crystal; symmetry; case; theory; remark; result
trigonal BaMgNNa2O8P; P3; uniaxially strained by +3.6% along [11-20]; GLLB-SC; doubtful; direction-averaged hole mass mh (harmonic mean) 4.035 m_e
orthorhombic Al2NbO8Ta; Pnc2; (100) biaxial strain, ε∥ = +1.5%, ε⊥ = 0; PBEsol; -; "direction-averaged hole mass mh (harmonic mean) 1.462 m_e; E_strained − E_unstrained 7.221 meV per atom; average of the two in-plane principal stresses (tension taken as positive) 7.980 GPa"